{"compound": "rutile TiO2 supercell (8 formula units) with 2 Al substituting for Ti and 2 Cl for O", "system": "lowest-energy config. found, stress = 0, SG Cm, ideal rutile axes, a ≤ b", "method": "DFT-PBEsol", "remark": "the same calculation in r2SCAN+rVV10 missed its lab check; the cell is polar, so this may be a frozen ferroelectric's response; undoped rutile TiO2 comes out much too soft", "frequency of the a-polarised soft phonon [cm-1]": 270, "b-axis soft-mode frequency [cm-1]": 270, "soft-mode frequency along the c axis [cm-1]": 161, "soft-mode fraction of the ionic dielectric constant along a": 0.14, "fractional soft-mode contribution to ε_ion along b": 0.14, "relative weight of the soft mode in the phonon part of the permittivity (E ∥ c)": 0.22}
{"compound": "step in which adsorbed TiCl4 and adsorbed H react to give adsorbed TiCl3 and adsorbed HCl on N/Ti-terminated TiN(100)", "method": "harmonic transition-state theory on optB88-vdW//rev-vdW-DF2", "remark": "the same calculation in rev-vdW-DF2 missed its lab check on barriers; the saddle is only one stage's, and another may be higher; freeing the products takes more than this barrier; DFT didn't follow the whole path; a reactant or product has no intact minimum", "log₁₀(k_1/s⁻¹), forward step, per site with θ = 1 for each adsorbed reactant, T = 200 °C": -9.0, "log₁₀(k_1/s⁻¹), forward step, per site with θ = 1 for each adsorbed reactant, T = 300 °C": -5.0, "log₁₀(k_1/s⁻¹), forward step, per site with θ = 1 for each adsorbed reactant, T = 400 °C": -2.1}
{"compound": "NH2 adsorbed on bare GaAs(110)", "system": "coverage 0.74 per nm², intact", "method": "r²SCAN+rVV10", "distortion energy of the surface on adsorption [eV]": 1.06, "E_def(adsorbate) [eV]": 0.04, "interaction term of the adsorption energy, with adsorbate and surface in their deformed geometries [eV]": -2.96, "E_ads,nl (nonlocal dispersion part of the adsorption energy) [eV]": -0.10, "change in zero-point vibrational energy on adsorption [eV]": 0.16, "largest harmonic wavenumber of the adsorbed species [cm-1]": 3610}
{"compound": "titanium–bromine neutral-atom pair in isolation", "system": "lowest electronic state found, head-on collision, vs. center-of-mass energy", "method": "scalar-relativistic r²SCAN", "remark": "not checked against measurements; r2SCAN's free Ti atom has a configuration that isn't the lowest in CCSD(T)", "distance of closest approach r_0 at E = 1 eV [Å]": 1.766, "distance of closest approach r_0 at E = 3 eV [Å]": 1.696, "distance of closest approach r_0 at E = 10 eV [Å]": 1.539, "distance of closest approach r_0 at E = 30 eV [Å]": 1.324, "distance of closest approach r_0 at E = 100 eV [Å]": 1.042}
{"compound": "reaction Rh(CO)2(g) + e⁻ → Rh(CO)⁻(g) + CO⁺(g) + e⁻", "method": "CCSD(T)//ωB97X-D3(BJ)", "remark": "not checked against measurements", "thermochemical reaction threshold ΔE(0 K) [eV]": 14.01}
{"compound": "Ru2Al3", "space_group": "I4/mmm", "system": "Al randomly substituted for Ru, concentration 8% on the ruthenium sublattice, 3.0 per 100 sites overall", "method": "LDA on PBEsol geometries", "DOS at E_F [states/(eV atom)]": 0.29}
{"compound": "model 2 of the amorphous SiO2/amorphous InGaZnO4 heterostructure", "system": "O atom (bonded to 2 Ga at 1.93 to 1.99 Å and 2 Zn at 2.11 Å; 3.9 Å from the defect's centre; 3.9 Å into the amorphous InGaZnO4 from the interface) at N on O's site with added H (charge 0; 0.6 Å into the amorphous InGaZnO4 from the interface) in a stack", "method": "PBEsol ΔSCF on HSE06 geometries", "remark": "atoms' shifts narrowly missed their lab check; one small model of the interface", "ΔBE(O 1s) vs. the interior mean of defect-free amorphous InGaZnO4 [eV]": 0.64, "initial-state contribution to the O 1s core-level shift relative to the mean line position inside defect-free amorphous InGaZnO4 [eV]": 0.74, "core-hole relaxation contribution to the O 1s chemical shift vs. the defect-free a-InGaZnO4 interior average [eV]": -0.10}
{"compound": "platinum (Pt)", "space_group": "Fm-3m", "system": "sheared along [-1-12] on (111), cell otherwise free to relax", "method": "DFT-r2SCAN", "remark": "a lower, probably false magnetic state was set aside; sensitive to the electronic smearing", "true (Cauchy) shear stress when sheared by 1.4% [GPa]": 0.67, "true (Cauchy) shear stress when sheared by 3.5% [GPa]": 1.75}
{"compound": "diamond cubic silicon", "system": "B_Si-N_Si, C3v-symmetric defect, net charge 0", "method": "DFT-r2SCAN", "average distance between the defect N and its 3 neighbouring Si atoms in a supercell of 64 lattice sites sampled at a single k-point [Å]": 1.853, "average distance between the defect B and its 3 neighbouring Si atoms in a supercell of 64 lattice sites sampled at a single k-point [Å]": 2.037, "total spin magnetic moment [Bohr magnetons]": 0}
{"compound": "non-crystalline InGaZnO4 formed by cooling at 3 kelvin per picosecond", "system": "Zn atom (bonded to 4 O; 3.88 Å from the defect) at an O vacancy holding two H (charge 0; as two H on metals; the missing O was bonded to 3 Ga; nearest metals Ga at 1.6 Å, Ga at 2.1 Å, Ga at 2.8 Å, Ga at 2.9 Å and Zn at 3.3 Å)", "method": "LAK on r²SCAN geometries", "remark": "such values missed their lab check; a learned potential made the glass; includes a lasting rearrangement of the glass", "⁶⁷Zn NMR quadrupolar coupling parameter C_Q [MHz]": -22.4}
{"compound": "an adlayer of Cp on Si-terminated TaSi2(10-12)", "system": "1.53 nm² cell", "method": "RPBE//rev-vdW-DF2", "remark": "not checked against measurements", "E_form per adsorbate (mean, 0.7 nm⁻², reference states CH4(g), H2(g)) [eV]": 6.64, "E_form per adsorbate (mean, 1.3 nm⁻², reference states CH4(g), H2(g)) [eV]": 6.75, "E_form per adsorbate (mean, 2.0 nm⁻², reference states CH4(g), H2(g)) [eV]": 6.84, "E_form per adsorbate (mean, 2.6 nm⁻², reference states CH4(g), H2(g)) [eV]": 6.91, "E_form per adsorbate (mean, 3.3 nm⁻², reference states CH4(g), H2(g)) [eV]": 7.12, "E_form per adsorbate (mean, 3.9 nm⁻², reference states CH4(g), H2(g)) [eV]": 7.19}
{"compound": "copper (Cu)", "space_group": "Fm-3m", "system": "Cu-site Se at the (111) ESF", "method": "DFT-r2SCAN", "selenium Bader net charge at the nearest site to the fault plane [e]": -0.54, "d_min(Se–X) at the site nearest the fault plane, X = any neighboring atom [Å]": 2.584, "selenium Bader net charge away from the fault (bulk-like site) [e]": -0.54, "d_NN(Se) far from the fault [Å]": 2.585, "relaxation volume far from the fault [Å³]": 7.8}